Computed values

r2SCAN+rVV10 gives CuNiFeTe3 in P21/m a cell volume per atom of 22.2 Å3/atom.
r2SCAN+rVV10 predicts that CsTlInH in Imm2 has a cell volume per atom of 28.2 Å3/atom.
DFT (r2SCAN) predicts that Cu<sub>6</sub>ScO<sub>8</sub>Cl in Fm-3m has a cell volume per atom of 11.6 Å3/atom.
DFT (r2SCAN) gives SrCaRuO4 in I4mm a cell volume per atom of 13.2 Å3/atom.
DFT (r2SCAN) gives SrAg<sub>3</sub>Zn<sub>2</sub> in Cmcm a cell volume per atom of 20.9 Å3/atom.
DFT (r2SCAN) predicts that RaCa<sub>6</sub>O(PO<sub>4</sub>)<sub>4</sub> in R-3m has a cell volume per atom of 13.1 Å3/atom.
DFT (r2SCAN) predicts that BaSrCa<sub>2</sub>Au in P4/mmm has a cell volume per atom of 44.6 Å3/atom.
DFT (r2SCAN) predicts that CaY<sub>2</sub>S<sub>4</sub> in Cmcm has a cell volume per atom of 23.8 Å3/atom.
DFT (r2SCAN) predicts that Ta<sub>3</sub>RuB<sub>7</sub> in Cmcm has a cell volume per atom of 9.4 Å3/atom.
r2SCAN+U predicts that FeCm2SbO7 in Imma has a cell volume per atom of 12.9 Å3/atom.
DFT (r2SCAN) predicts that Ir<sub>2</sub>CuInB in P4/mmm has a cell volume per atom of 13.8 Å3/atom.
r2SCAN+U predicts that RbNaPuF<sub>6</sub> in P-31c has a cell volume per atom of 20.3 Å3/atom.
DFT (r2SCAN) gives YSc<sub>2</sub>Ni<sub>4</sub>Ge<sub>4</sub> in Immm a cell volume per atom of 15.4 Å3/atom.
r2SCAN+rVV10 predicts that Tl<sub>2</sub>PaI<sub>2</sub>Cl<sub>4</sub> in C2/m has a cell volume per atom of 36.2 Å3/atom.
DFT (r2SCAN) gives CaZn<sub>11</sub>Ge in C2/m a cell volume per atom of 15.8 Å3/atom.
DFT (r2SCAN) predicts that EuThGe<sub>2</sub>O<sub>7</sub> in C2 has a cell volume per atom of 15.6 Å3/atom.